First-principles data

monoclinic AuZn5Ga2 (No. 8), Mössbauer hyperfine parameters of 197Au
functional: r²SCAN
quadrupole splitting (Au): 2.74 mm/s
field gradient Vzz (Au): 25.5 ×10²¹ V/m²
field gradient's asymmetry (Au): 0.27

orthorhombic AgPdAuO4 (No. 74), Mössbauer hyperfine parameters of 197Au
functional: r²SCAN
quadrupole splitting (Au): 2.08 mm/s
field gradient Vzz (Au): 17.2 ×10²¹ V/m²
field gradient's asymmetry (Au): 0.93

CaCoIr2Ga4 (R-3m), 193Ir Mössbauer spectrum
functional: r²SCAN
quadrupole splitting (Ir): -0.35 mm/s
field gradient Vzz (Ir): -2.05 ×10²¹ V/m²
field gradient's asymmetry (Ir): 0.78

PtAuZn2 (Cmmm), 197Au Mössbauer spectrum
functional: r²SCAN
quadrupole splitting (Au): -1.93 mm/s
field gradient Vzz (Au): -17.4 ×10²¹ V/m²
field gradient's asymmetry (Au): 0.52

orthorhombic La2AuSb (No. 63), Mössbauer hyperfine parameters of 197Au
functional: r2SCAN+rVV10
quadrupole splitting (Au): 2.06 mm/s
field gradient Vzz (Au): 19.3 ×10²¹ V/m²
field gradient's asymmetry (Au): 0.19

tetragonal Zr4IrCu (No. 123), Mössbauer hyperfine parameters of 193Ir
functional: r²SCAN
quadrupole splitting (Ir): -1.56 mm/s
field gradient Vzz (Ir): -10.1 ×10²¹ V/m²
field gradient's asymmetry (Ir): 0.00

orthorhombic Y3IrIn (No. 69), Mössbauer hyperfine parameters of 193Ir
functional: r²SCAN
quadrupole splitting (Ir): -0.59 mm/s
field gradient Vzz (Ir): -3.80 ×10²¹ V/m²
field gradient's asymmetry (Ir): 0.30

monoclinic ScIrCl6 (No. 5), Mössbauer hyperfine parameters of 193Ir
functional: r2SCAN+rVV10
quadrupole splitting (Ir): -0.23 mm/s
field gradient Vzz (Ir): -1.44 ×10²¹ V/m²
field gradient's asymmetry (Ir): 0.44

hexagonal La6AuIn2 (No. 189), Mössbauer hyperfine parameters of 197Au
functional: r²SCAN
quadrupole splitting (Au): 3.33 mm/s
field gradient Vzz (Au): 31.4 ×10²¹ V/m²
field gradient's asymmetry (Au): 0.07

α-(O2)AuF6, Mössbauer hyperfine parameters of 197Au
functional: r2SCAN+rVV10
quadrupole splitting (Au): -0.79 mm/s
field gradient Vzz (Au): -7.37 ×10²¹ V/m²
field gradient's asymmetry (Au): 0.25

tetragonal RhIrIn2 (No. 123), Mössbauer hyperfine parameters of 193Ir
functional: r²SCAN
quadrupole splitting (Ir): -0.32 mm/s
field gradient Vzz (Ir): -2.07 ×10²¹ V/m²
field gradient's asymmetry (Ir): 0.00

cubic MgNbCoIr (No. 216), Mössbauer hyperfine parameters of 193Ir
functional: r²SCAN
quadrupole splitting (Ir): -0.18 mm/s
field gradient Vzz (Ir): -1.16 ×10²¹ V/m²
field gradient's asymmetry (Ir): 0.00